Calculated properties

## tetragonal (P42/nmc) HfO2 with N on 1.56% of the anion sites and F on 1.56% of the anion sites, fully relaxed Hf$_{32}$O$_{62}$NF supercell
DFT (PBEsol) results
remark: not checked against measurements; the tetragonal cell is distorted, and is tetragonal only on average; the atoms moved further after the cell was relaxed, which leaves some stress
minimum pseudocubic lattice parameter: 5.051 Å
middle pseudocubic lattice parameter: 5.051 Å
longest cell edge in the pseudocubic setting: 5.171 Å

## freestanding (101)-oriented tetragonal HfO$_{2}$ (P42/nmc) thin film with a thickness of 6 cation layers, indexed on a 3.6 × 3.6 × 5.2 Å cell, bare, doped with 1 La for Hf and 1 interstitial H per 45 Å² cell, dopants in the outermost cation layer
r²SCAN+rVV10 results
remark: not checked against measurements; the doped film is only metastable; the k-mesh can miss a band edge
ionisation energy I for the face near the dopant sites: 5.86 eV
ionization energy at the surface far from the dopants: 7.16 eV
dopant-side electron affinity: 1.19 eV
electron affinity (EA) at the face farther from the dopants: 2.48 eV
theoretical electronic band gap (counting any surface states): 4.68 eV